Calculated properties

PBE gives InScGaAlO6 in Cm a mixing enthalpy with respect to Cm InGa2AlO6 and Cm InSc2AlO6 of -53.96 meV per atom.